Computed values

We ran r²SCAN on Sb at the Σ5 (210)[001] symmetric tilt grain boundary in fcc Cu (substituting for Cu 1.1 Å from the boundary plane, one solute atom per 0.86 nm²) (remark: this method missed its lab check) and found that its segregation energy from a substitutional site in bulk Cu (negative if bound) is -0.57 eV.